Formula & Symmetry & Case & Functional & Remark & Formation energy [eV] \\
\hline
Mo3ReS8 & Pmm2 & neutral antisite S on the Mo sublattice (site 3 of 3), pure-element reservoirs, 24-atom supercell & TPSS & doubtful: it includes the strain energy of another functional's geometry & 6.2 \\
dhcp Pd & P63/mmc & neutral Pd vacancy (site 1 of 2), 36-atom cell, from the pure elements & EAM (force field) & - & 1.5 \\
Y2AlN3 & R3 & neutral N vacancy (next to 1 Al and 3 Y), pure-element reservoirs, 24-atom supercell & PBEsol & - & 4.1 \\
2H-WS2 & P63/mmc & neutral W vacancy, 24-atom simulation cell, S-rich chemical potentials & optB88-vdW & doubtful: it includes the strain energy of another functional's geometry & 3.0 \\
MgSc2S4 & Fd-3m & neutral Mg vacancy, 28-atom cell, from the pure elements & r²SCAN & - & 6.0 \\
ordered Cs0.25Rb0.75H & Pm-3m & neutral Rb interstitial, pure-element reservoirs, 32-atom supercell & PET-OMat-S (machine-learned potential) & - & 1.6 \\
ZrSiO4 & F-43m & neutral O vacancy, pure-element reservoirs, 24-atom supercell & SevenNet-l3i5 (machine-learned potential) & - & 5.8 \\
Hg & P6/mmm & neutral Hg vacancy (11-fold site), 27-atom cell, from the pure elements & MACE-MPA-0 (machine-learned potential) & - & 0.0 \\
Ni3TeO6 & R3 & neutral O interstitial, pure-element reservoirs, 40-atom supercell & PBEsol & - & 2.4 \\
HfSTe & - & neutral antisite S on the Te sublattice in a sheet, in-plane strain εxx = εyy = +2%, 36 atoms per cell, elemental reference states & PBEsol & doubtful: it includes the strain energy of another functional's geometry & -1.2 \\
Hg2ZnTe3 & P1 & neutral Zn vacancy (site 1 of 2), pure-element reservoirs, 24-atom supercell & PBEsol & - & 1.7 \\
ordered Cd0.75Hg0.25S & P3m1 & neutral antisite Hg on the Cd sublattice (site 3 of 3), pure-element reservoirs, 32-atom supercell & MACE-MPA-0 (machine-learned potential) & - & 1.1 \\
2H-MoSe2 & P63/mmc & neutral Mo-on-Se antisite, 24-atom cell, Mo-rich & LDA & doubtful: it includes the strain energy of another functional's geometry & 4.4 \\
ordered GeS0.25Se0.5Te0.25 & Pm & neutral Ge vacancy (next to 2 Se and 1 Te), pure-element reservoirs, 32-atom supercell & LDA & - & 1.0 \\
EuSn3 & P4/mmm & neutral Eu interstitial, 32-atom cell, Eu-rich & PET-OMat-S (machine-learned potential) & - & 0.8 \\
Au2InGa2 & P63/mmc & neutral Au-on-In antisite, 30-atom cell, from the pure elements & MACE-MPA-0 (machine-learned potential) & - & 0.5 \\